Simulation summary

According to r²SCAN+rVV10, Sb5Th3U (No. 193) has a mass per unit volume of 10.12 g/cc, an E_coh of 5.26 eV/atom and a Fermi-level density of states of 0.646 per eV per atom.

According to DFT-r2SCAN, Mo6PaS8 (No. 148) has a mass per unit volume of 6.49 g/cc, a decomposition energy (negative if stable) of -51 meV atom⁻¹ and an E_coh of 5.27 eV/atom.